Computed values

* NbCl5 + CH3CH(CH3)OH → Nb(CH3CH(CH3)O)Cl4 + HCl (protonolysis, gas phase): transition-state theory with Eckart tunneling on ωB97M-V//ωB97X-D3(BJ) (remark: this method missed its lab check on rates; overstated, as the saddle lies below the reactants) log10 of the rate constant in cm³ molecule⁻¹ s⁻¹ (100 °C, high-pressure limit) -13.7, log10 of the rate constant in cm³ molecule⁻¹ s⁻¹ (200 °C, high-pressure limit) -14.0, log10 of the rate constant in cm³ molecule⁻¹ s⁻¹ (300 °C, high-pressure limit) -14.2, log10 of the rate constant in cm³ molecule⁻¹ s⁻¹ (400 °C, high-pressure limit) -14.3